Crystal	Space group	Case	Theory	Remark	Result
monoclinic Sn₃Ge₅Si₄	Pm	-	PBEsol	-	energy of formation 0.1 eV/atom
orthorhombic Mo₂VZr₃Ge₄	Amm2	-	r2SCAN	-	mean distance from Zr to its 6 nearest neighbours 2.776 Å
hexagonal niobium diboride	-	substitutional Br on the B site, 25% Br doping	SCAN	-	density of states within about 0.4 eV of the Fermi level 0.482 states/eV per atom
paraelectric antimony sulfoiodide	-	neutral interstitial Sb, pure-element reservoirs, 24-atom supercell	LDA	doubtful: it includes the strain energy of another functional's geometry	defect formation energy 2.1 eV
monoclinic Al₄In₄Se₃S₅	Pm	-	HSE12	-	calculated band gap 1.7 eV
hexagonal Al₆Pd₄Ca	P6̄m2	substitutional Pt on the Pd site (9-fold site), 1/12 substitution	M06-SX	-	density of states within about 0.4 eV of the Fermi level 0.249 states/eV per atom
Sn3Ge3Si10	Cm	In substituting for Ge (site 1 of 3), 1 in 6	HSE06	-	calculated gap between filled and empty levels 0.000 eV
monoclinic Zn₂Mg	C2/c	(001) surface plane, 12.1 Å slab	r2SCAN	-	density of states within about 0.2 eV of the Fermi level 0.253 states/eV per atom